Formula & Space group & System & Functional & Remark & Result \\
\hline
reactant complex of the gas-phase protolysis Ir(MeCp)(chd) + HBr → Ir(chd)Br + MeCpH & - & singlet; MeCpH: 1-methylcyclopentadiene, chd: 1,3-cyclohexadiene & PBE0-D3(BJ)//ωB97X-D3(BJ) & not checked against measurements & relative enthalpy ΔH at 298 K (isolated reactants taken as zero) -30.1 kJ mol⁻¹ \\
a-InGaZnO (In:Ga:Zn = 2:1:3) & - & O atom (bonded to 2 In, 1 Ga and 1 Zn; 2.77 Å from the defect) at an O vacancy holding one H (charge -1; as H on metal; the missing O was bonded to 2 In and 1 Ga; nearest metals In at 1.9 Å, Ga at 1.9 Å, In at 2.4 Å, Zn at 2.6 Å and Zn at 3.3 Å) & r2SCAN & not checked against measurements; a learned potential made the glass; it may ionize in a larger cell; metals trap two of the electrons, and in HSE06 such forms are almost never as stable as charge +1; without the cell's charged background, about 0.2 eV higher per unit of positive charge; with the core hole its sign may differ & O 1s binding energy shift in the initial-state approximation, relative to the O mean in the pristine film 0.44 eV; initial-state contribution to the O 1s binding energy shift, referenced to the same atom with no defect present -0.07 eV \\
beta-Si₃N₄ & P6₃/m & hafnium on the silicon site next to a missing nitrogen atom (HfSi–VN), lowest-energy configuration for each charge state & HSE06 & not checked against measurements & lowest principal value of the elastic dipole tensor for q = -1, EF = E_VBM (positive = expansive) 10.0 eV; intermediate principal value of the force dipole tensor (elastic dipole, positive for dilation of the crystal) in the -1 charge state, EF at the valence band top 13.0 eV; largest principal value of the elastic dipole tensor in charge state -1 with the Fermi level at the VBM (positive for lattice expansion) 18.4 eV \\
the reaction Ru(MeCp)2* → Ru(MeCp)* + (MeCp)* on Ru(0001) precovered with 7.5 NH per nm² & - & 1.59 nm² cell & harmonic transition-state theory on rev-vdW-DF2 & this method missed its lab check on clean surfaces' barriers; the layer has a lower arrangement that the search missed; DFT didn't follow the whole path; may be too fast, as any rise to the separated fragments isn't counted & log10 of the forward rate constant in s⁻¹ at 200 °C -6.0; log10 of the forward rate constant in s⁻¹ at 300 °C -2.6; log10 of the forward rate constant in s⁻¹ at 400 °C -0.3; log₁₀ of the reaction probability per gas-surface collision at 300 °C, without blocking by the layer -12.3 \\
MgO & - & cobalt on the magnesium site (CoMg), defect charge of +1 & r2SCAN & such values missed their lab check, which had only other elements; the ground state's spin is unsure; the frozen core may make Mg's shifts 10 to 20% too large & average change in magnesium 2p binding energy from its perfect-crystal value for 9 atoms 3.0 Å from the defect center (initial-state approximation) 0.36 eV; average change in magnesium 2p binding energy from its perfect-crystal value for 2 atoms 4.2 Å from the defect center (initial-state approximation) 0.49 eV \\
SiO₂/Si(001) & - & added C atom (bonded to 1 H at 1.11 Å and 3 Si at 1.95 to 1.96 Å; 4.0 Å into the Si from the interface) at C on Si's site with added H (charge 0; spin moment 1 μB; 3.7 Å into the Si from the interface) in a stack & PBEsol ΔSCF on HSE06 geometries & atoms' shifts narrowly missed their lab check; one small model of the interface; the mean of any spin-split line & C 1s peak position in binding energy (zero at the Si VBM, one-point experimental calibration) 283.77 eV \\
gas-phase reaction GeH₂I₂ + HI → GeHI₃ + H₂ & - & - & PBE0-D3(BJ)//ωB97X-D3(BJ) & the same calculation in ωB97M-V missed its lab check on activation energies & H(TS) − H(separated reactants) at 298 K on the singlet (S = 0) surface 141.8 kJ mol⁻¹ \\
Cu segregated to the Σ3 (111)[11̄0] symmetric tilt GB in body-centred cubic W & - & solute in interstitial positions, 2.87 per nm² of boundary area & PBEsol + Landauer transport & the same calculation in r2SCAN missed its lab check on pure metals' clean boundaries; may not be converged & impurity-induced excess boundary resistance (resistance × area) -0.3 fΩ m²; area-specific resistance 1.11 fΩ m²; ⟨R⟩, average electron reflection probability 50.9 %; Landauer conductance per unit cross-sectional area 0.4569 ×10¹⁵ S/m² \\